Calculated properties

ordered AlAs₀.₅Sb₀.₅ (P3m1), +1% uniaxial deformation along [0001] by DFT (PBE) -> length of lattice vector a 4.208 Å, c 7.020 Å, density ρ 3.866 g/cm^3, nearest-neighbor distance averaged over all atoms 2.552 Å, d_min(Al–first shell) 2.510 Å, d_max from Al to its first coordination shell 2.709 Å
MoW₂Si₆ (C222), at p = 2.5 GPa by DFT (PBEsol) -> length of lattice vector a 4.559 Å, lattice parameter b 7.905 Å, c 6.570 Å, density ρ 8.866 g/cm^3, nearest-neighbor distance averaged over all atoms 2.547 Å, d_min(W–first shell) 2.563 Å
Mn6PtNi5 (P2/m), -1.2% biaxial strain in the (010) plane by DFT (PBE) -> length of lattice vector a 6.720 Å, lattice parameter b 2.954 Å, c 8.365 Å, density ρ 8.788 g/cm^3, nearest-neighbor distance averaged over all atoms 2.524 Å, d_min(Pt–first shell) 2.636 Å
Ni₃CrNa₄O₈ (R3̄m) by PBE+U -> length of lattice vector a 6.197 Å, c 14.93 Å